Simulation summary

| Compound | Space group | Theory | ρ_calc [g/cc] | Energy relative to the most stable decomposition products [meV/atom] | Cohesive energy [eV/atom] | Density of states at the Fermi level [per eV per atom] | lab value |
|---|---|---|---|---|---|---|---|
| Te | I41/acd | PBE | 6.25 | 84 | 2.33 | 0.03 | Te (P3121): cohesive energy 196.6 kJ/mol (sublimation enthalpy to atoms); Te (hcp): density 6240 kg/m³ |
| MoTeSe | R3m, no. 160 | r2SCAN+rVV10 | 7.24 | 30 | 4.24 | 0.03 | - |